Computed values

Compound, Space group, Case, Method, Remark, Result
bare Ru(0001), -, "reaction Ru(dmbd)(CO)3 → Ru(dmbd)(CO)3* (between the inhibitors; Ru(dmbd)(CO)3 = tricarbonyl(2,3-dimethylbutadiene)ruthenium) at a full inhibitor layer of acetylacetone (enol) (bound by Hacac → C5H7O2* + ½ H2; 2.5 per nm²), less one molecule per cell,, 1.57 nm² cell", rev-vdW-DF2//r2SCAN+rVV10, not checked against measurements; the top may be a constrained point on the way into the layer, transition-state energy (relative to the separated reactants) -0.19 eV; activation barrier (from the adsorbed state) 0.49 eV
formation of MoNBr* and Br* from MoNBr₂* on the Mo/N-terminated β-Mo₂N(001) slab, -, -, RPBE//rev-vdW-DF2, the saddle has no imaginary mode on a rigid slab; an earlier saddle may be higher, activation barrier from the adsorbed reactant 0.46 eV
a shorted capacitor of tetragonal (P4mm) BaTiO3 (001) between SrO-ended SrRuO3(001) electrodes, -, "17 cation planes thick, ending in TiO2, at -2% biaxial strain, cubic perovskite SrRuO3 strained to fit the film, abrupt single-domain model", RPBE on r2SCAN+rVV10 geometries, "the same calculation in r2SCAN+rVV10 missed its lab check; sensitive to spin; a band edge is near the Fermi level in r2SCAN+rVV10, so carriers may spill into the film; includes any change in the interface's bonding", change in the electron barrier on polarization switching (pointing away from the electrode minus toward it) 1.13 eV
zinc-blende AlP, F-43m, F on P's site, G0W0@r2SCAN + r2SCAN relaxation energies, a charge may not be stable; not converged with the cell's size; not checked against measurements, transition level above valence band (+2/+1) 1.43 eV; transition level above valence band (+1/0) 1.30 eV
"H-passivated GaN(0001), except at the reaction site", -, "reaction NH2* + H* → NH3(g) (recombinative desorption) at two neighbouring top atoms (Al-NH2 and Ga-H), H coverage of 3/4 monolayer, surface supercell of 1.05 nm²", RPBE//r2SCAN+rVV10, not checked against measurements, "reaction energy (to the separated products) 2.26 eV; reaction energy (to the adsorbed products, before desorption) 0.78 eV; desorption energy of the gaseous product 1.49 eV"
a-InGaZnO₄, -, "Ga atom (bonded to 4 O; 3.96 Å from the defect) at an O vacancy (charge +2; the missing O was bonded to 1 In, 1 Ga and 2 Zn; nearest metals Ga at 2.0 Å, Zn at 2.1 Å, Zn at 2.2 Å, In at 2.4 Å and Ga at 3.5 Å)", HSE06 on r2SCAN geometries, such values missed their lab check; a learned potential made the glass, quadrupole coupling C_Q of ⁷¹Ga -13.9 MHz
reaction Al(iPr-amd)(CH3)2* → Al(iPr-amd)(CH3)* + CH3* on Al/Co-terminated CoAl(110), -, "iPr-amd: N,N'-diisopropylacetamidinate", harmonic transition-state theory on rev-vdW-DF2, this method missed its lab check on barriers, "log10 of the forward rate constant in s⁻¹ (200 °C) 12.6; log10 of the forward rate constant in s⁻¹ (300 °C) 12.6; log10 of the forward rate constant in s⁻¹ (400 °C) 12.6; log10 of the backward rate constant in s⁻¹ (300 °C, per site at unit coverages) 4.0; log10 of the reaction probability per collision from the gas (300 °C) 0.0"
"SiO₂(101) (α-cristobalite, 4.9 NH₂/nm²)", -, "gain peak (mostly the antisymmetric N-H stretch of NH2 bonded to Si; the higher in wavenumber of 2 such) in the infrared difference spectrum (after less before, reacting groups only, field normal to the surface, 20 cm-1 line width) of the step N-H* + HfCl4 → N-HfCl3* + HCl, 1.6 nm² surface cell", r2SCAN+rVV10, not checked against measurements; one of several forms of this termination; the product may have lower forms, "infrared intensity gained (per cell, as that of one line of the same height) 2.3 km/mol"
reaction Mo(C6H6)(CO)3(g) + O3(g) → Mo(s) + C6H6(g) + 3 CO2(g), -, -, RPBE//rev-vdW-DF2, "this method missed its lab check, putting depositions too far uphill", electronic reaction energy -8.78 eV; reaction free energy with each gas at 1 bar (200 °C) -9.85 eV; reaction free energy with each gas at 1 bar (300 °C) -10.08 eV; reaction free energy with each gas at 1 bar (400 °C) -10.31 eV
tetragonal (P42/nmc) ZrO2 with Ca on 9.38% of the cation sites and compensating vacancies on 4.69% of the O sites, -, "stress-free, one quasi-random Zr29Ca3O61 cell", DFT (LDA), the same calculation in r2SCAN+rVV10 missed its lab check, mean static permittivity (at fixed strain) 33.6; lowest principal static permittivity (at fixed strain) 28.2; middle principal static permittivity (at fixed strain) 32.6; highest principal static permittivity (at fixed strain) 40.1
gas-phase EI fragmentation SnCl₂(OH) + e⁻ → [SnCl(OH)]⁺ + Cl + 2e⁻, -, -, ωB97M-V//ωB97X-D3(BJ), not checked against measurements, thermochemical threshold energy at 0 K 11.54 eV
amorphous InGaZnO_x (In/Ga/Zn molar ratio 3/2/1), -, "O atom (bonded to 2 In and 1 Ga; 3.26 Å from the defect) at an O vacancy (charge 0; the missing O was bonded to 2 In and 1 Ga; nearest metals In at 1.8 Å, In at 2.3 Å, Ga at 2.6 Å, Ga at 3.0 Å and Ga at 3.3 Å)", LAK on r2SCAN geometries, such values missed their lab check; a learned potential made the glass; it may ionize in a larger cell, quadrupole coupling C_Q of ¹⁷O 4.33 MHz
isolated system of one neutral calcium atom and one neutral mercury atom, -, "lowest-energy state found, with respect to the isolated atoms", scalar-relativistic MP2, not checked against measurements, interaction energy (1.8 Å apart) 10.01 eV; interaction energy (2 Å apart) 5.537 eV; interaction energy (2.2 Å apart) 2.969 eV; interaction energy (2.4 Å apart) 1.530 eV; interaction energy (2.6 Å apart) 0.742 eV; interaction energy (2.8 Å apart) 0.318 eV
amorphous InGaZnO_x (In/Ga/Zn molar ratio 1/4/1), -, "Ga atom (bonded to 4 O; 3.55 Å from the defect) at an O vacancy holding one H (charge +1; as H on metal; the missing O was bonded to 1 In and 2 Ga; nearest metals Zn at 2.0 Å, In at 2.3 Å, Ga at 2.7 Å, Ga at 3.1 Å and Ga at 3.4 Å)", DFT (r2SCAN), such values missed their lab check; a learned potential made the glass; includes a lasting rearrangement of the glass, quadrupole coupling C_Q of ⁷¹Ga 15.9 MHz; field-gradient asymmetry η 0.47
surface reaction HCO_ads → CO_ads + H_ads on single-crystal W(110), -, -, harmonic transition-state theory on optB88-vdW//rev-vdW-DF2, the same calculation in rev-vdW-DF2 missed its lab check on barriers, "log10 of the forward rate constant in s⁻¹ (200 °C) 4.6; log10 of the forward rate constant in s⁻¹ (300 °C) 6.2; log10 of the forward rate constant in s⁻¹ (400 °C) 7.4; log10 of the backward rate constant in s⁻¹ (300 °C, per site at unit coverages) 4.8"
isolated system of one neutral chromium atom and one neutral zinc atom, -, "vs. Ecm, classical scattering on the repulsive part of V(r), lowest state found", scalar-relativistic r2SCAN, not checked against measurements, momentum-transfer cross section (at 100 eV) 3.49 Å²; momentum-transfer cross section (at 300 eV) 2.07 Å²; momentum-transfer cross section (at 1000 eV) 1.07 Å²; momentum-transfer cross section (at 3000 eV) 0.562 Å²
amorphous InGaZnO_x (In/Ga/Zn molar ratio 1/3/2), -, "O atom (bonded to 2 Ga and 1 Zn; 3.24 Å from the defect) at an O vacancy holding one H (charge +1; as H on metal; the missing O was bonded to 1 In, 1 Ga and 1 Zn; nearest metals Zn at 1.8 Å, In at 2.2 Å, Ga at 2.7 Å, Zn at 3.3 Å and Zn at 3.7 Å)", HSE06 on r2SCAN geometries, such values missed their lab check; a learned potential made the glass, quadrupole coupling C_Q of ¹⁷O 5.00 MHz
3C-SiC, F-43m, "interstitial Fe, neutral, 2 unpaired electrons", HSE06 (partly with r2SCAN force constants) + T-matrix and Boltzmann transport, "the same calculation in r2SCAN missed its lab check; leaves out scattering by the defect's spin or reorientation; may not be converged in the phonon mesh; from a small supercell, whose images affect the defect strongly", threshold defect concentration (lowering the lattice thermal conductivity at 300 K by 10%) 1.9e+18 cm⁻³; threshold defect concentration (lowering the lattice thermal conductivity at 300 K by 50%) 4.1e+19 cm⁻³
"AlN(0001), with NH2 on three in four of the top Al atoms and NH3 on the rest", -, "reaction N-H* + HfCp(NMe2)3 → N-Hf(NMe2)3* + CpH (HfCp(NMe2)3 = (cyclopentadienyl)tris(dimethylamido)hafnium), 1.00 nm² cell, gas at 10 Pa", transition-state theory on ωB97M-V//r2SCAN+rVV10, r2SCAN+rVV10 missed its lab check on sticking probabilities; a lower path may exist; the polar slab has an unscreened field; with estimated vibrations, log10 of the rate constant of the reaction from the adsorbed state in s⁻¹ (250 °C) -23.7
CaAu2Ge2, I4/mmm, r2SCAN structure, r2SCAN+SOC + Boltzmann transport with a constant mean free path, the same calculation in r2SCAN missed its lab check, apparent carrier density from the size of the mean Hall coefficient at 295 K 7.96 ×10²² cm⁻³; Hall mobility at 295 K per nm of mean free path 0.534 cm²/(V s)
gas-phase reaction GeH2(NMe2)2 → GeH(NMe2)2 + H, -, -, a collision-limit estimate on PBE0-D3(BJ), not checked against measurements, log10 of an upper bound on the high-pressure rate constant in s⁻¹ (200 °C) -18.2; log10 of an upper bound on the high-pressure rate constant in s⁻¹ (300 °C) -12.0; log10 of an upper bound on the high-pressure rate constant in s⁻¹ (400 °C) -7.6
hydrogenated amorphous silicon nitride (SiN:H) with 20% H (modelled as Si44N62H26), -, "one CO molecule, at one cell's bottleneck, in a ring of 9 Si and 9 N atoms, centred 1.26 Å from the nearest atom of the undisturbed glass, closest contact O to H 2.07 Å, at the transition state", r2SCAN+rVV10, "the glass is a bond-switching model; for the intact gas, which may also react with the glass", Bader charge of the molecule -0.18 e; bond length in the molecule 1.158 Å; largest displacement of an atom of the glass 1.11 Å; strain energy of the glass 0.61 eV
the reaction HCHO* → CH2* + O* on Si-terminated tetragonal MoSi2(112), -, -, RPBE//rev-vdW-DF2, the surface itself rearranges, activation barrier from the adsorbed reactant 0.94 eV; energy of the transition state relative to the gas-phase reactant -0.24 eV
H₂O adsorbate on the Al/Sc-terminated Al₃Sc(111) facet, -, -, rev-vdW-DF2, this method missed its lab check, adsorption energy (negative if bound) -0.75 eV
amorphous In-Ga-Zn oxide (In:Ga:Zn = 5:1:6), -, "Zn atom (bonded to 4 O; 3.62 Å from the defect) at an O vacancy holding two H (charge +2; as one H on metal and a hydroxyl; the missing O was bonded to 1 In, 1 Ga and 1 Zn; nearest metals Zn at 1.7 Å, Ga at 2.0 Å, In at 2.8 Å, Zn at 3.3 Å and Zn at 3.3 Å)", LAK on r2SCAN geometries, "such values missed their lab check; a learned potential made the glass; the sign means little, as η is near 1", quadrupole coupling C_Q of ⁶⁷Zn 15.2 MHz
monoclinic HfO2, P21/c, Cr on Hf's site, G0W0@r2SCAN + r2SCAN relaxation energies, less sure for a partly filled d or f shell; the host's gap may be too narrow; not converged with the cell's size; not checked against measurements, transition level above valence band (+2/+1) 0.82 eV
bare IrO2(110), -, "etch step Cl2(g) → 2 Cl (each on 1 Ir) (Cl2 breaking its Cl-Cl bond), 1.20 nm² cell", rev-vdW-DF2//r2SCAN+rVV10, not checked against measurements; the saddle may be that of another motion, activation barrier (from the adsorbed state) 0.04 eV; transition-state energy (relative to the separated reactants) -1.43 eV
Cl interstitial in amorphous In₂O₃, -, "at a site where it rests at charge -1 as a chloride ion, with Cl bonded to In at 2.67 Å, In at 2.72 Å, In at 2.89 Å, In at 2.96 Å, Fermi level at the conduction band minimum, against ½Cl2", DFT (r2SCAN), a learned potential made the glass; not checked against measurements; one site in one model, formation energy (charge -1) 0.01 eV
amorphous InGaZnO_x (In/Ga/Zn molar ratio 5/1/3), -, "O atom (bonded to 2 In and 2 Zn; 3.19 Å from the defect) at an O vacancy holding two H (charge 0; as two H on metals; the missing O was bonded to 3 In and 1 Ga; nearest metals Ga at 1.9 Å, In at 2.3 Å, In at 2.3 Å, In at 2.4 Å and In at 3.5 Å)", DFT (r2SCAN), not checked against measurements; a learned potential made the glass; with the core hole its sign may differ, initial-state O 1s binding-energy shift (relative to its element's mean in the defect-free film) 0.21 eV; initial-state O 1s binding-energy shift (relative to the same atom without the defect) 0.40 eV
the reaction WOCl2* → WOCl* + Cl* on Si-terminated tetragonal WSi2(112), -, -, r2SCAN+rVV10//rev-vdW-DF2, this method puts whole depositions too far uphill, reaction energy (each species adsorbed separately) -1.03 eV
amorphous InGaZnO_x (In/Ga/Zn molar ratio 2/1/3), -, "O atom (bonded to 1 In, 1 Ga and 2 Zn; 3.47 Å from the defect) at interstitial H (charge +1; as a hydroxyl; nearest metals In at 2.3 Å, Zn at 2.5 Å, In at 2.6 Å, Zn at 3.0 Å and In at 3.1 Å)", HSE06 on r2SCAN geometries, such values missed their lab check; a learned potential made the glass, quadrupole coupling C_Q of ¹⁷O -0.98 MHz
adsorbed Sb cluster of size n = 2 on an isolated MoS₂ monolayer with a 1/16 fraction of S vacancies in its top S plane, -, "lowest-energy isomer identified, without surface reaction", HSE06+D3(BJ)//r2SCAN+rVV10, the same calculation in r2SCAN+rVV10 missed its lab check, binding energy per atom against free atoms (positive if bound) 2.92 eV